Calculated properties

[PBEsol on HSE06 geometries] monoclinic zirconium dioxide (No. 14), pair made of Zr-site Sr and Zr-site Ge, charge -1, spin 1/2, about C1 symmetry, nucleus: O with 3 Zr at 2.06 to 2.14 Å, 2.71 Å from the atom with the most spin (remark: this charge is never the stable one): ¹⁷O isotropic hyperfine coupling constant = -3.40 MHz, axial component of the ¹⁷O hyperfine tensor, (A∥ − A_iso)/2 = -4.34 MHz, ¹⁷O quadrupolar coupling constant C_Q = -0.37 MHz, spin-up minus spin-down electron count in the atom's Voronoi cell = 0.027 electrons
[PBEsol on HSE06 geometries] rutile stannic oxide (No. 136), Sn-site Tc, charge +2, spin 1/2, about D2h symmetry, nucleus: O with 1 Tc at 1.93 Å and 2 Sn at 2.14 to 2.17 Å, 1.93 Å from the atom with the most spin, mean of 4 alike: ¹⁷O isotropic hyperfine coupling constant = -1.42 MHz, axial component of the ¹⁷O hyperfine tensor, (A∥ − A_iso)/2 = -5.85 MHz, ¹⁷O quadrupolar coupling constant C_Q = 2.93 MHz, spin-up minus spin-down electron count in the atom's Voronoi cell = 0.036 electrons
[r2SCAN on HSE06 geometries] polar orthorhombic hafnia (No. 29), pair made of a H interstitial and Hf-site Sr, charge 0, spin 1/2, about C1 symmetry, nucleus: O with 1 O at 2.06 Å and 4 Hf at 2.18 to 2.32 Å, 2.06 Å from the atom with the most spin (remark: this charge is never the stable one; the electron may be partly the host's own; in a test radical the isotropic part was over 25% off the all-electron value): ¹⁷O isotropic hyperfine coupling constant = -92.3 MHz, axial component of the ¹⁷O hyperfine tensor, (A∥ − A_iso)/2 = -59.1 MHz
[DFT-HSE06] magnesia, Mg-site Cr, charge +2, spin 1, about C2h symmetry, nucleus: O with 1 Cr at 1.92 Å and 5 Mg at 2.14 to 2.35 Å, 1.92 Å from the atom with the most spin, mean of 4 alike: ¹⁷O isotropic hyperfine coupling constant = 0.84 MHz, axial component of the ¹⁷O hyperfine tensor, (A∥ − A_iso)/2 = -3.87 MHz, ¹⁷O quadrupolar coupling constant C_Q = -2.79 MHz, EFG asymmetry parameter η = 0.68, spin-up minus spin-down electron count in the atom's Voronoi cell = -0.008 electrons, site-projected net spin of s character (PAW sphere) = -0.001 electrons
[DFT-HSE06] beta-gallium(III) oxide, pair made of Ga-site Fe and O-site Cl, charge +1, spin 5/2, on the O site with 3 Ga at a mean 1.91 Å and the Ga site with 6 O at a mean 2.00 Å, about C1 symmetry, nucleus: O with 3 Ga at 1.87 to 2.13 Å and 1 Fe at 1.94 Å, 1.94 Å from the atom with the most spin: ¹⁷O isotropic hyperfine coupling constant = -11.5 MHz, axial component of the ¹⁷O hyperfine tensor, (A∥ − A_iso)/2 = -3.20 MHz, ¹⁷O quadrupolar coupling constant C_Q = -2.35 MHz, EFG asymmetry parameter η = 0.17, spin-up minus spin-down electron count in the atom's Voronoi cell = 0.135 electrons, site-projected net spin of s character (PAW sphere) = 0.007 electrons
[DFT-HSE06] zinc(II) oxide, pair made of Zn-site Na and Zn-site Li, charge -1, spin 1/2, about C1 symmetry, nucleus: O with 2 Zn at 1.99 to 2.01 Å, 1 Li at 2.04 Å and 1 Na at 2.28 Å, with the most spin: ¹⁷O isotropic hyperfine coupling constant = -48.4 MHz, axial component of the ¹⁷O hyperfine tensor, (A∥ − A_iso)/2 = -125 MHz, ¹⁷O quadrupolar coupling constant C_Q = -14.3 MHz, EFG asymmetry parameter η = 0.24, spin-up minus spin-down electron count in the atom's Voronoi cell = 0.847 electrons, site-projected net spin of s character (PAW sphere) = 0.012 electrons
[r2SCAN on HSE06 geometries] A-lanthana, pair made of an O vacancy defect and La-site Y, charge +1, spin 1/2, on the O site with 6 La at a mean 2.73 Å, about Cs symmetry, nucleus: O with 1 Y at 2.26 Å and 3 La at 2.37 to 2.50 Å, 3.65 Å from the atom with the most spin, mean of 2 alike (remark: in a test radical the isotropic part was over 25% off the all-electron value): ¹⁷O isotropic hyperfine coupling constant = -6.55 MHz, axial component of the ¹⁷O hyperfine tensor, (A∥ − A_iso)/2 = -1.87 MHz
[DFT-HSE06] theta-aluminum oxide, pair made of an Al vacancy defect and O-site N, charge 0, spin 1, on the Al site with 4 O at a mean 1.77 Å and the O site with 3 Al at a mean 1.83 Å, about Cs symmetry, nucleus: O with 4 Al at 1.79 to 2.02 Å, 3.2 Å from the atom with the most spin: ¹⁷O isotropic hyperfine coupling constant = -5.99 MHz, axial component of the ¹⁷O hyperfine tensor, (A∥ − A_iso)/2 = -1.10 MHz, ¹⁷O quadrupolar coupling constant C_Q = 0.81 MHz, EFG asymmetry parameter η = 0.33, spin-up minus spin-down electron count in the atom's Voronoi cell = 0.013 electrons, site-projected net spin of s character (PAW sphere) = 0.001 electrons
[DFT-HSE06] hafnon (hafnium orthosilicate), Hf-site vanadium, charge -1, spin 1, about Cs symmetry, nucleus: O with 1 Si at 1.62 Å, 1 V at 2.16 Å and 1 Hf at 2.21 Å, 2.16 Å from the atom with the most spin: ¹⁷O isotropic hyperfine coupling constant = 1.24 MHz, axial component of the ¹⁷O hyperfine tensor, (A∥ − A_iso)/2 = 0.53 MHz, ¹⁷O quadrupolar coupling constant C_Q = 3.21 MHz, EFG asymmetry parameter η = 0.85, spin-up minus spin-down electron count in the atom's Voronoi cell = 0.017 electrons, p-orbital spin population in the atom's PAW sphere = 0.002 electrons
[DFT-HSE06] HfZrO4 (Pc), C on O's site next to Ti on Hf's site, polar orthorhombic phase, Hf and Zr in alternate (001) planes, charge -1, spin 1/2, on the O site with 2 Hf and 1 Zr at a mean 2.11 Å, about C1 symmetry, nucleus: O with 1 Hf at 2.02 Å, 1 Ti at 2.09 Å and 1 Zr at 2.14 Å, 2.67 Å from the atom with the most spin (remark: this charge is never the stable one): ¹⁷O isotropic hyperfine coupling constant = -10.9 MHz, axial component of the ¹⁷O hyperfine tensor, (A∥ − A_iso)/2 = -6.28 MHz, ¹⁷O quadrupolar coupling constant C_Q = 1.76 MHz, EFG asymmetry parameter η = 0.74, spin-up minus spin-down electron count in the atom's Voronoi cell = 0.038 electrons, site-projected net spin of s character (PAW sphere) = 0.001 electrons
[DFT-HSE06] low quartz (silicon dioxide), pair made of Si-site Ge and Si-site Ga, charge +1, spin 1, about C1 symmetry, nucleus: O with 2 Si at 1.59 to 1.64 Å, 4.09 Å from the atom with the most spin: ¹⁷O isotropic hyperfine coupling constant = -6.30 MHz, axial component of the ¹⁷O hyperfine tensor, (A∥ − A_iso)/2 = -8.45 MHz, ¹⁷O quadrupolar coupling constant C_Q = -4.54 MHz, EFG asymmetry parameter η = 0.47, spin-up minus spin-down electron count in the atom's Voronoi cell = 0.093 electrons, site-projected net spin of s character (PAW sphere) = 0.002 electrons
[DFT-HSE06] zirconium orthosilicate (No. 141), pair made of O-site N and Zr-site La, charge 0, spin 1, about Cs symmetry, nucleus: O with 1 Si at 1.60 Å and 2 Zr at 2.14 to 2.27 Å, 2.69 Å from the atom with the most spin, mean of 2 alike (remark: the ground state is unsure): ¹⁷O isotropic hyperfine coupling constant = -2.10 MHz, axial component of the ¹⁷O hyperfine tensor, (A∥ − A_iso)/2 = -3.04 MHz, spin-up minus spin-down electron count in the atom's Voronoi cell = 0.032 electrons, site-projected net spin of s character (PAW sphere) = 0.001 electrons, p-orbital spin population in the atom's PAW sphere = 0.029 electrons
[r2SCAN on HSE06 geometries] rutile TiO2 (P42/mnm), Re on Ti's site, charge 0, spin 3/2, about D2h symmetry, nucleus: O with 2 Ti at 1.95 Å and 1 Re at 2.00 Å, 2.0 Å from the atom with the most spin, mean of 4 alike (remark: in a test radical the isotropic part was over 25% off the all-electron value): ¹⁷O isotropic hyperfine coupling constant = -2.99 MHz, axial component of the ¹⁷O hyperfine tensor, (A∥ − A_iso)/2 = 1.97 MHz
[PBEsol on HSE06 geometries] bixbyite indium(III) oxide (No. 206), pair made of In-site Ga and O-site C, charge +3, spin 1/2, on the In site with 6 O at a mean 2.19 Å, about C1 symmetry, nucleus: O with 4 In at 2.13 to 2.34 Å, 2.13 Å from the atom with the most spin (remark: probably depends on the cell's size): ¹⁷O isotropic hyperfine coupling constant = -48.9 MHz, axial component of the ¹⁷O hyperfine tensor, (A∥ − A_iso)/2 = -1.98 MHz, ¹⁷O quadrupolar coupling constant C_Q = 3.17 MHz, spin-up minus spin-down electron count in the atom's Voronoi cell = 0.025 electrons
[DFT-HSE06] hexagonal germania, pair made of Ge-site Si and Ge-site Al, charge +1, spin 1, about C1 symmetry, nucleus: O with 1 Al at 1.68 Å and 1 Ge at 1.73 Å, 2.95 Å from the atom with the most spin: ¹⁷O isotropic hyperfine coupling constant = -6.82 MHz, axial component of the ¹⁷O hyperfine tensor, (A∥ − A_iso)/2 = -6.02 MHz, ¹⁷O quadrupolar coupling constant C_Q = -5.22 MHz, EFG asymmetry parameter η = 0.09, spin-up minus spin-down electron count in the atom's Voronoi cell = 0.103 electrons, site-projected net spin of s character (PAW sphere) = 0.003 electrons